DFT results

- P42/mnm bct AlN (100) film, free-standing, 6 cation layers, indexed on a 5.3 × 5.3 × 3.1 Å cell, 2×1 cell, with 3 H2O taken up on each face per 33 Å² cell: r2SCAN+rVV10 (remark: not checked against measurements) surface stress along the cell's 6.19 Å edge (positive if tensile) 0.26 N/m, surface stress perpendicular to the cell's 6.19 Å edge (positive if tensile) 0.70 N/m, magnitude of the shear surface stress along the cell's 6.19 Å edge 0.09 N/m